Calculated properties

## InGaZnO4 in a low-density amorphous state at 5.53 g/cm³, O atom (bonded to 1 In and 2 Ga; 2.92 Å from the defect) at an O vacancy holding one H (charge +1; as H on metal; the missing O was bonded to 3 In and 1 Ga; nearest metals Ga at 1.9 Å, In at 2.5 Å, In at 2.5 Å, In at 2.6 Å and Ga at 3.3 Å)
LAK on r²SCAN geometries results
remark: such values missed their lab check; a learned potential made the glass
electric quadrupole coupling constant C_Q of the O-17 nucleus: 4.13 MHz